DFT results

Compound & Symmetry & System & Theory & Remark & Result \\
\hline
the aqueous cleavage of the Si-N bond of Si(NH2)(OH)2-NHSiH3 (a cluster model of silicon nitride) by F⁻ with NH4⁺ & - & 3 further explicit waters, etchant at 1 mol/L, its parts already together, associative path & ωB97M-V/SMD//B3LYP-D4 & this method missed its lab check & product complex (PC) electronic energy relative to infinitely separated reactants -108.5 kJ/mol \\
HfO2 & Pca21 & C on O's site next to Zr on Hf's site, charge -1, spin 1/2, on the O site with 4 Hf at a mean 2.18 Å, about C1 symmetry, nucleus: O with 4 Hf at 2.12 to 2.27 Å, 2.53 Å from the atom with the most spin & hybrid DFT (HSE06) & this charge is never the stable one; the electron may be partly the host's own & site-projected net spin of p character (PAW sphere) 0.049 electrons \\
amorphous In-Ga-Zn-O (In:Ga:Zn = 2:1:1) & - & O atom (of a hydroxyl; neighbours In at 2.13 Å (which has 4 O), In at 2.39 Å (6 O), In at 2.57 Å (6 O); H at 0.968 Å; 0.97 Å from the defect) at interstitial H (charge +1; as a hydroxyl; nearest metals In at 2.6 Å, In at 2.8 Å, In at 2.8 Å, In at 3.0 Å and Ga at 3.1 Å), 1 eV broadening, energy scale calibrated to ZnO's measured peak & r2SCAN with a full core hole & such values missed their lab check; a learned potential made the glass & oxygen K-edge photoabsorption onset (defined by σ reaching 0.25 Mb) 532.88 eV; center of gravity of the O K-edge absorption from 528 to 548 eV 538.87 eV; O K-edge XANES peak energy (peak 1 of 2) 535.1 eV; hν at the 2nd of 2 O K-edge absorption maxima 541.4 eV \\
gas-phase silyl group transfer between NbBr5 and Si2Cl6 producing Nb(SiCl3)Br4 and SiBrCl3 & - & - & ωB97M-V//ωB97X-D3(BJ) & - & Eckart tunneling coefficient of the highest-lying transition state at 100 °C 1; Eckart tunneling coefficient of the highest-lying transition state at 200 °C 1; Eckart tunneling coefficient of the highest-lying transition state at 300 °C 1; Eckart tunneling coefficient of the highest-lying transition state at 400 °C 1 \\
amorphous Ga-Zn oxide (Ga:Zn = 5:1) & - & O atom (bonded to 2 Ga and 1 Zn; 3.58 Å from the defect) at interstitial H (charge -1; as a hydroxyl; nearest metals Ga at 2.3 Å, Ga at 2.5 Å, Ga at 2.6 Å, Zn at 2.7 Å and Ga at 2.9 Å) & LAK on r2SCAN geometries & such values missed their lab check; a learned potential made the glass; metals trap two of the electrons; the sign means little, as η is near 1 & C_Q(¹⁷O) 4.04 MHz \\
a layer of atomic O on the Al-terminated NiAl(100) surface & - & 10.6 O atoms/nm² & rev-vdW-DF2 & this method missed its lab check on pure metals; the clean slab may be magnetic; the layer reconstructs the surface, and other reconstructions may be lower; metastable, as a structure with a displaced host atom lies lower & average adsorption energy per O atom relative to H2O(g) − H2(g), negative if exothermic -2.00 eV \\
hydroxylated (101) face of α-cristobalite SiO2 with 4.9 OH nm⁻² present as single silanols & - & band of the Si-O stretch of O bonded to Si and Zr (one mode per cell) at the reacting site after the step O-SiMe3* + ZrCp(NMe2)3 → O-Zr(C5H5)(NMe2)2* + SiMe3(NMe2) (earlier: SiMe3(NMe2) binds at O-H and loses NMe2 as HNMe2), 1.6 nm² cell & rev-vdW-DF2 & such values missed their lab check in r2SCAN+rVV10; the product may have lower forms & harmonic vibrational wavenumber ν̃ 1011 cm⁻¹ \\
clean Ge(100)-p(2×2) with buckled dimers & - & C atom (in C6H14N; bonded to H, N and 2 C; one of 2 alike) of the adsorbed product of the step SiH3(NiPr2) → SiH3* + NiPr2*, coverage 0.78 per nm² & r2SCAN ΔSCF on r2SCAN+rVV10 geometries & its lab check passed, but had no case like this; the product may have lower forms & EB(C 1s) (adsorbate-free surface E_vac = 0, calibrated to one experimental line) 290.33 eV \\
amorphous In-Ga-Zn-O (In:Ga:Zn = 1:3:2) & - & Zn atom (with a share of the trapped electrons; neighbours O at 1.94, 1.98 and 2.09 Å; nearest metal In at 2.59 Å; 1.91 Å from the defect) at an O vacancy (charge 0; the missing O was bonded to 2 In, 1 Ga and 1 Zn; nearest metals In at 1.8 Å, Zn at 1.9 Å, In at 2.3 Å, Zn at 3.2 Å and Ga at 3.2 Å) & HSE06 ΔSCF on r2SCAN geometries & not checked against measurements; a learned potential made the glass; includes a lasting rearrangement of the glass & EB(Zn 2p) − ⟨EB(Zn 2p, defect-free film)⟩ -0.39 eV \\
monoclinic (P21/c) HfO2 with Sc on 6.25% of the cation sites and Mo on 3.12% of the cation sites & - & stress-free, one quasi-random Hf29Sc2MoO64 cell & r2SCAN+rVV10 & - & lattice angle β 99.3 °; crystal volume per cation-sublattice site 34.10 Å^3 \\
the reaction NH3* + F* → NH2* + HF* on Al-terminated Ni2Al3(10-11) & - & - & optB88-vdW//rev-vdW-DF2 & not checked against measurements & energy change of the surface reaction, each species adsorbed on its own 1.26 eV \\
HZO & Pc & hafnium-site silver (AgHf), net spin 0 μB at charge -1 and 1 μB at charge -2 & DFT (r2SCAN) & this method missed its lab check & (-1/-2) CTL above the VBM 1.31 eV; (-1/-2) CTL below the CBM 3.16 eV \\
amorphous Ta2O5 with 4.7 OH per nm² & - & reaction O-H* + Zr(NEtMe)4 → O-Zr(NEtMe)3* + HNEtMe (first ligand exchange), 1.27 nm² cell & r2SCAN+rVV10 & one patch of a glass that a learned potential made & ZPE correction to the reaction energy, separated reactants → separated products 0.07 eV \\
inward hopping of F at the W (110) facet & - & the most weakly bound atom of an adsorbed layer of 10.5 F atoms/nm² (6 per cell), with the others left on the surface, from its most stable site on the surface to that up to 2.15 Å deep & BEEF-vdW on rescaled rev-vdW-DF2 geometries & not checked against measurements; the saddle leads to a state with another adatom moved & overall activation barrier Ea (not ZPE-corrected) 5.28 eV \\
amorphous In-Zn oxide (In:Zn = 1:1) & - & Zn atom (neighbours O at 1.96, 1.99, 1.99 and 2.08 Å; nearest metal Zn at 2.94 Å; 2.26 Å from the defect) at an O vacancy (charge +2; the missing O was bonded to 2 In and 2 Zn; nearest metals In at 2.2 Å, Zn at 2.3 Å, Zn at 2.5 Å, In at 2.7 Å and Zn at 2.9 Å) & LAK on r2SCAN geometries & such values missed their lab check; a learned potential made the glass; includes a lasting rearrangement of the glass & nuclear quadrupole coupling constant C_Q of ⁶⁷Zn 18.6 MHz; asymmetry parameter of the nuclear quadrupole interaction 0.52 \\
the reaction SiH3N(CH3)2* → SiH2N(CH3)2* + H* on Si-terminated NiSi2(111) precovered with 8.7 Cl per nm² & - & 1.15 nm² cell & RPBE//rev-vdW-DF2 & the surface itself rearranges; the layer rearranges into a higher form than its reference, and a lower one may exist; it binds differently on the clean surface & TS energy shift, covered minus clean surface, gas-referenced 2.01 eV \\
amorphous In-Ga-Zn oxide (In:Ga:Zn = 2:1:3) & - & O atom (bonded to 1 In, 1 Ga and 1 Zn at 1.92 to 2.13 Å), defect-free, quenched sample 5 & r2SCAN with semicore states & such values missed their lab check; a learned potential made the glass & C_Q(¹⁷O) 4.32 MHz \\
AlH(CH3) adsorbed on Al-terminated RuAl(100) precovered with 1.9 dmbd per nm² & - & 1.61 nm² cell, dmbd: 2,3-dimethylbutadiene & rev-vdW-DF2 & the program warned about an electronic state & net QTAIM charge on the adsorbate 0.43 e; ΔΦ_ads -0.06 eV; harmonic ν_max of the adsorbate 3013 cm⁻¹ \\
clean β-Ga2O3 (010) surface & - & ordered monolayer of the sulfonic acid C12H26O3S (R-SO3H → RSO3* + H*, R = dodecyl, H* on a surface anion) & r2SCAN+rVV10 on rev-vdW-DF2 geometries & this kind of calculation missed its lab check & SAM packing density with the lowest energy per adsorbate (1.46 vs 2.91 vs 4.37) 1.46 molecules/nm² \\
titanium diboride & P6/mmm & carbon interstitial (C_i), most stable site, C next to 2 B, host B displaced off the lattice sites & DFT (r2SCAN) & - & Bader charge on C -2.42 e; C Bader volume 10.2 Å^3 \\
reaction 5 HfBr4(g) + 8 SiHCl3(g) + 10 H2(g) → Hf5Si4(s) + 4 SiCl4(g) + 20 HBr(g) + 8 HCl(g) & - & - & r2SCAN+rVV10//rev-vdW-DF2 & this method missed its lab check, putting depositions too far uphill & electronic contribution to the reaction energy 27.79 eV; Gibbs free energy of reaction at 200 °C and 1 bar partial pressure of each gas 22.02 eV; Gibbs free energy of reaction at 300 °C and 1 bar partial pressure of each gas 20.89 eV; Gibbs free energy of reaction at 400 °C and 1 bar partial pressure of each gas 19.78 eV \\
RuO2 & P42/mnm & N trapped at a vacancy of Ru, N next to 1 O, one O atom moved from its own site to a site of Ru & DFT (r2SCAN) & run without spin, though r2SCAN would give the crystal moments & shortest nitrogen-oxygen distance 1.18 Å; distance from N to the nearest ideal O lattice site (vacant) 0.10 Å \\
the reaction RhCl(PF3)2* + Al* → Rh(PF3)2* + AlCl* on Rh(211) precovered with 5.6 Al per nm² & - & 1.78 nm² cell & rev-vdW-DF2 & - & d(Rh–Cl) at the transition state for the bond being cleaved 2.81 Å; Cl···Al distance in the TS geometry (bond making) 3.30 Å; modulus of the imaginary harmonic frequency of the transition structure on a rigid slab 22 cm⁻¹; total net Bader charge of the adsorbed species in the TS geometry -0.15 e; zero-point energy correction to the forward activation energy -0.01 eV \\
a shorted capacitor of wurtzite Al0.67Sc0.33N (0001) between Ir(111) electrodes & - & 8 cation planes thick, ordered alloy with zigzag chains of the rarer cation, fcc Ir strained to fit the film, abrupt single-domain model, polarized from bottom to top, with one N moved from the film's outermost layer into the electrode at the bottom interface, one per 55 Å², neutral cell & LDA on r2SCAN+rVV10 geometries & not checked against measurements & energy with that N displaced into the electrode, relative to leaving it in place 2.44 eV \\